Computed values

- double perovskite Ba2YSbO6 (Fm-3m), Y on Ba's site: HSE06 hybrid DFT transition level above valence band (+1/-1) 4.21 eV, transition level below conduction band (+1/-1) 1.51 eV, transition level above valence band (-1/-3) 4.52 eV, transition level below conduction band (-1/-3) 1.21 eV
- alpha-Al2O3 (R-3c), vacancy of Al next to interstitial H: r2SCAN meta-GGA (remark: the host may rearrange around v_Al–H_i(+2); the host may rearrange around v_Al–H_i(+1)) transition level above valence band (+2/+1) -0.17 eV
- ordered In1.5Ga0.5O3 (Ia-3), Vac_O defect: r2SCAN with HSE06 band edges (remark: further charges may be stable) zero phonon line (hole capture at charge +1) 2.43 eV, relaxation energy (hole capture at charge +1) 0.75 eV, mean phonon energy (hole capture at charge +1) 42 meV, lower bound on the Huang Rhys factor (hole capture at charge +1) 17.8, classical barrier to nonradiative capture (hole capture at charge +1) 0.93 eV, emission peak if radiative (hole capture at charge +1) 1.67 eV
- fluorite CaF2, Vac_Ca defect: HSE06 hybrid DFT transition level above valence band (-1/-2) 1.84 eV, transition level below conduction band (-1/-2) 7.61 eV
- Ca3WO6 (R-3), Ni_W defect, Wyckoff position 3a (0, 0, 0): r2SCAN with HSE06 band edges zero phonon line (electron capture at charge -1) 2.69 eV, relaxation energy (electron capture at charge -1) 0.83 eV, mean phonon energy (electron capture at charge -1) 65 meV, lower bound on the Huang Rhys factor (electron capture at charge -1) 12.6, classical barrier to nonradiative capture (electron capture at charge -1) 1.05 eV, emission peak if radiative (electron capture at charge -1) 1.87 eV
- tetragonal ZrO2, Mg_i defect, Δμ at the growth limit of lowest defect ΔHf: r2SCAN with HSE06 band edges (remark: further charges may be stable) formation energy with Fermi level at valence band top (charge +2) -5.60 eV, formation energy with Fermi level at valence band top (charge +1) -0.58 eV
- TbAl2 (Fd-3m), (110) surface, ending in TbAl over Al: r2SCAN meta-GGA work function 3.29 eV
- (001)-oriented K2NaCo(CN)6 surface (P21/c), terminated by N over K and C, from the bulk band edges: r2SCAN meta-GGA electron affinity 2.28 eV
- bixbyite In2O3 (Ia-3), N_O–Zn_In complex: r2SCAN meta-GGA binding energy (positive if they attract) (N_O(+4) + Zn_In(0) → N_O–Zn_In(+4)) 2.29 eV, binding energy (positive if they attract) (N_O(+4) + Zn_In(-1) → N_O–Zn_In(+3)) 2.68 eV, binding energy (positive if they attract) (N_O(+3) + Zn_In(-1) → N_O–Zn_In(+2)) 2.53 eV, binding energy (positive if they attract) (N_O(+2) + Zn_In(-1) → N_O–Zn_In(+1)) 1.78 eV, binding energy (positive if they attract) (N_O(0) + Zn_In(-1) → N_O–Zn_In(-1)) 0.27 eV
- (210)-oriented ordered CdTe0.875Se0.125 surface (F-43m), terminated by a half layer of Te over Cd, from the bulk band edges: r2SCAN+rVV10 electron affinity 5.00 eV
- Be2Si2As3P (C2), Be vacancy: r2SCAN with HSE06 band edges (remark: further charges may be stable) unpaired electrons (charge +2) 0.00, unpaired electrons (charge 0) 0.00, unpaired electrons (charge -1) 1, unpaired electrons (charge -2) 0.00
- SrSc2S4 (Pnma), Sr_Sc defect, 4c site (0.06, 0.25, 0.39), most favorable growth conditions for this defect: r2SCAN with HSE06 band edges (remark: further charges may be stable) formation energy with Fermi level in mid gap 0.82 eV
- (001)-oriented La2C2Cl surface (C2/c), terminated by a half layer of Cl over La: r2SCAN meta-GGA outer atoms move out from slab middle (Cl) -0.10 Å
- (001)-oriented orthorhombic AgF2 surface, terminated by F over Ag: r2SCAN meta-GGA tensile surface stress averaged over directions 0.1 N/m
- Hg2P2O7·2H2O (P-1), In_Hg defect, Wyckoff 2i, x = 0.26, y = 0.64, z = 0.26, at equilibrium with the decomposition phases: r2SCAN with HSE06 band edges (remark: further charges may be stable) formation energy with Fermi level in mid gap 0.13 eV
- Sc2S0.75Se2.25 (Fddd), random alloy: HSE06 hybrid DFT calculated band gap with spin-orbit coupling 1.43 eV, calculated least direct gap 1.57 eV, calculated gap bowing 0.23 eV
- (011)-oriented K2AgTaS4 surface (Fddd), terminated by K over S: r2SCAN+rVV10 outer atoms move out from slab middle (K) -0.29 Å
- diamond cubic Si, Ge_Si–In_Si complex: HSE06 hybrid DFT (remark: Ge_Si–In_Si(+1) may not be converged; Ge_Si–In_Si(0) may not be converged; at or just beyond a band edge in HSE06) transition level above valence band (+1/0) -0.04 eV, transition level below conduction band (+1/0) 1.18 eV
- Ga2GeO5 (Cmcm), Sb on Ge's site: DD-RSH-CAM transition level above valence band (+1/-1) 5.70 eV, transition level below conduction band (+1/-1) 0.41 eV
- (011)-oriented Ca2RhCuGa surface (Imm2), terminated by Ga over Rh and, on the other side, terminated by Cu over Ca: r2SCAN meta-GGA mean surface energy 0.96 J/m², mean tensile surface stress averaged over directions 0.5 N/m
- Y2O2(O2) (C2/m), self-localized hole: r2SCAN meta-GGA trapping energy 0.85 eV, level above valence band 2.13 eV, distortion energy 1.28 eV
- (10-1)-oriented Ca2LaSbO6 surface (P21/c), terminated by O over O, O and Ca2LaSb: r2SCAN meta-GGA filled surface states above valence top 0.17 eV, empty surface states below conduction bottom 0.83 eV, tensile surface stress averaged over directions 1.6 N/m
- (111)-oriented Mo3Ir surface (Pm-3n), terminated by Ir over 3 Mo: r2SCAN meta-GGA work function 4.33 eV
- Sc0.233Zr0.767N (Fm-3m), random alloy: r2SCAN meta-GGA (remark: Its Zr was calculated without spin, though such an ion may have a moment. In our three tests the state with spin was the lower, so these values may be a wrong state's) mean nearest neighbour distances (Sc–N) 2.27 Å, mean nearest neighbour distances (Zr–N) 2.29 Å
- Zr2Te3Se (P-3m1): r2SCAN+rVV10 exfoliation energy 19.9 meV/Å², exfoliation energy 89 meV/atom, layer work function 5.04 eV, layer thickness between outermost nuclei 3.62 Å, layer strain when freed 0.0 %
- LaxMg1−xCoGe (x = 0.25) (P4/nmm), randomly mixed alloy: r2SCAN meta-GGA mean sizes of spin moments in atomic spheres (Co) 0.74 μB
- TaNbCS2 (P3m1): r2SCAN+rVV10 layer strain when freed 0.0 %, layer spacing in the crystal 8.63 Å, shortest contact between layers 3.58 Å
- (001)-oriented Ga2AlAsSe3 surface (Cm), terminated by a half layer of Ga over Se, from the bulk band edges: r2SCAN+rVV10 electron affinity 4.41 eV
- ordered Mg0.75Zn0.25Te (P-43m), Te_Zn defect, Δμ at the growth limit of lowest defect ΔHf: r2SCAN+rVV10 with HSE06 band edges formation energy with Fermi level in mid gap 1.60 eV
- LaPt4Ge12 (Im-3), (110) surface, ending in 2 Ge over Pt2Ge2 and, on the other side, ending in Ge over 2 Ge: r2SCAN meta-GGA mean surface energy 1.07 J/m², mean tensile surface stress averaged over directions -0.3 N/m
- Ta5Si2.25Ga0.75 (I4/mcm), randomly mixed alloy: r2SCAN meta-GGA formation energy -0.61 eV per atom
- Ca3Al2P4 (C2/c), Al_P defect, at (0.11, 0.33, 0.48), Wyckoff 8f, defect E_form minimized over allowed chemical potentials: r2SCAN with HSE06 band edges (remark: further charges may be stable) formation energy with Fermi level at valence band top (charge -2) 4.86 eV